Crystal  Symmetry  Method  Result  experiment
Ba2MnIrSi2  P-4m2  DFT (r2SCAN)  density 5.68 g/cm³; cohesive energy 4.56 eV/atom; states at Fermi level 0.38 per eV per atom  -
NaYO₂  R3̄m  DFT (r2SCAN)  density 4.34 g/cm³; energy above competing phases 10 meV/atom; cohesive energy 5.76 eV/atom  -
Ba₂OSe  P4/nmm  DFT (r2SCAN)  density 5.18 g/cm³; energy above competing phases 27 meV/atom; cohesive energy 4.91 eV/atom  -
MgRh₆As₄  P6̄m2  DFT (r2SCAN)  density 9.38 g/cm³; energy above competing phases 26 meV/atom; cohesive energy 4.73 eV/atom; states at Fermi level 0.45 per eV per atom  -
Er₄Cu(C₂O₄)₂(HPO₃)₄(OH)·7H₂O  P1  DFT (r2SCAN)  density 3.68 g/cm³; energy above competing phases 135 meV/atom  -
AcRu2B2  I4/mmm  DFT (r2SCAN)  density 8.83 g/cm³; cohesive energy 6.19 eV/atom; states at Fermi level 0.49 per eV per atom  -
NaH  P6₃/mmc  DFT (r2SCAN)  density 1.22 g/cm³; energy above competing phases 37 meV/atom; cohesive energy 1.96 eV/atom  NaH (Fm-3m): cohesive energy 91.8 kcal/mol (298 K); NaH (rock-salt, Fm-3m): density 1.36 g/cm³
ErNi₂Sn₂  P4/nmm  DFT (r2SCAN)  density 9.21 g/cm³; states at Fermi level 0.522 per eV per atom  -
Cs10Cd2O7  P-1  DFT (r2SCAN)  density 4.92 g/cm³; energy above competing phases 11 meV/atom; cohesive energy 2.70 eV/atom  -
MgBr₂  P3̄m1  r2SCAN+rVV10  density 3.85 g/cm³; cohesive energy 3.30 eV/atom  density 3.72 g/cm³ (given as specific gravity), cohesive energy 3.093 eV per atom (298 K)
Li₂Ca₂O₃  R3̄m  DFT (r2SCAN)  density 2.96 g/cm³; energy above competing phases 20 meV/atom; cohesive energy 4.93 eV/atom  -
LaHo₂Ni₂  C2/m  DFT (r2SCAN)  density 8.45 g/cm³; states at Fermi level 0.911 per eV per atom  -
BaYAgTe₃  Cmcm  r2SCAN+rVV10  density 6.19 g/cm³; energy above competing phases -32 meV/atom; cohesive energy 4.37 eV/atom  -
MgNi₄As₂  P4₂/mnm  DFT (r2SCAN)  density 7.30 g/cm³; energy above competing phases 11 meV/atom; cohesive energy 4.05 eV/atom; states at Fermi level 0.50 per eV per atom  -
Zr12P13Se11  Pmm2  r2SCAN+rVV10  density 5.98 g/cm³; energy above competing phases 21 meV/atom; cohesive energy 5.40 eV/atom; states at Fermi level 0.27 per eV per atom  -
Ra₃AuH₅  P6₃/mmc  DFT (r2SCAN)  density 7.32 g/cm³; energy above competing phases 57 meV/atom; cohesive energy 2.68 eV/atom  -